First-principles data

| Compound | Space group | System | experiment | Theory | Remark | Result |
|---|---|---|---|---|---|---|
| TaNb2C3 | Immm | (010) surface, 4.5 Å film | - | PBE | - | γ$_{surf}$ 1.61 J m-2 |
| PbVSe$_3$ | P6$_3$/mmc | - | - | PET-OMat-S (machine-learned potential) | - | frequency of the highest optical mode at Γ in the computed cell 251.6 cm⁻¹ |
| (100) PdNiSi$_2$ surface | Pmn2$_1$ | 8.5 Å thick | - | LDA | - | theoretical E$_g$ 0.00 eV |
| Ga2Al2SbP3 | P3m1 | - | - | PET-OMAD-S (machine-learned potential) | - | ΔH$_f$ -0.32 eV atom⁻¹ |
| AgGa$_4$ | Ccce | - | - | PET-OMat-S (machine-learned potential) | - | frequency of the highest optical mode at Γ in the computed cell 170.8 cm⁻¹ |
| ZrTi2NbN4 | R3m | (11-20) surface, 4.6 Å film | - | PBEsol | - | theoretical E$_g$ 0.00 eV |
| (11$\bar{2}$0) Li$_2$ClI surface | R$\bar{3}$m | 4.0 Å thick | - | PBE | - | nearest-neighbor distance averaged over all atoms 2.415 angstrom; distance between the top and bottom atomic planes of the slab 2.892 angstrom; minimum interatomic distance 2.323 angstrom |
| InBP$_2$ | R3m | substitutional Se on the P site (4-fold site), substitution level 1/14 | - | PBE | doubtful | density of states within about 0.4 eV of the Fermi energy 0.166 states/eV per atom |
| ZrSnTe$_4$ | P$\bar{3}$m1 | substitutional Bi on the Te site (next to 3 Zr), x_Bi = 25% | - | r2SCAN+rVV10 | - | density of states within about 0.4 eV of the Fermi energy 0.529 states/eV per atom |
| Mg$_4$ZnO$_5$ | C2/m | - | - | PBEsol | - | a 9.904 angstrom; cell parameter along the b axis 2.990 angstrom; lattice parameter c 7.314 angstrom |
| (111) fluorite-type cobalt disilicide surface | Fm$\bar{3}$m | 15.3 Å thick | - | PBEsol | - | density of states within about 0.2 eV of the Fermi energy 0.459 states/eV per atom |
| TaWSSe$_3$ | P3m1 | substitutional P on the S site, substitution level 1/4 | - | LDA | - | density of states within about 0.4 eV of the Fermi energy 0.395 states/eV per atom |
| (11$\bar{2}$0) CuPt-ordered InGaP$_2$ surface | - | 8.0 Å thick | - | PBEsol | - | VBM depth below vacuum 5.31 eV |
| InGaSbP | R3m | - | - | PBE | doubtful | G$_{Hill}$ 26.26 GPa; Young's modulus (Voigt–Reuss–Hill average) 67.26 GPa; C11 88.73 GPa; C12 39.34 GPa; C13 24.74 GPa; C33 104.4 GPa |
| AlBNP | Cm | - | - | PBEsol | - | minimum interatomic distance 1.560 angstrom |
| 1T-tantalum disulphide | - | - | a = 3.35, c = 5.9 Å (1T), density = 7.1 g/cm³ (1s, pycnometry) | r2SCAN+D3(BJ) | - | a 3.363 angstrom; lattice parameter c 5.945 angstrom; mass density 6.988 g/cm^3; nearest-neighbor distance averaged over all atoms 2.464 angstrom; avg. distance from Ta to its 6 NNs 2.464 angstrom |
| (110) TaWO$_4$ surface | I4$_1$md | 9.8 Å thick | - | r2SCAN | - | WF 4.98 eV |
| BaFe$_2$Al$_9$ | P6/mmm | - | - | PBEsol | doubtful | density of states within about 0.4 eV of the Fermi energy 0.520 states/eV per atom |
| (11$\bar{2}$0) InAlPSb surface | P3m1 | 6.4 Å thick | - | PBE+D3 | - | VBM depth below vacuum 4.80 eV |
| (11$\bar{2}$0) AgAl$_3$ surface | P$\bar{6}$m2 | 13.0 Å thick | - | PBE | doubtful: it includes the strain energy of another functional's geometry | γ$_{surf}$ 0.90 J m-2 |
| ZrSn$_2$S$_6$ | C2/m | two-dimensional structure, 2L | - | rev-vdW-DF2 | - | VBM depth below vacuum 6.76 eV |
| In$_2$PAs | R3m | neutral As vacancy, biaxial ε$_∥$ = +3% in (0001) ({111} in cubic indices), 28 atoms/cell, μ$_i$ from the pure elements | - | PBE | doubtful | formation energy 2.55 eV |
| Hf$_2$ZrS$_2$Se$_4$ | Cm | - | - | TPSS | - | reciprocal of the direction-averaged inverse hole effective mass 0.348 mₑ |
| AlBN2 | P3m1 | (11-20) surface, 8.6 Å film | - | LAK | - | VBM depth below vacuum 5.32 eV |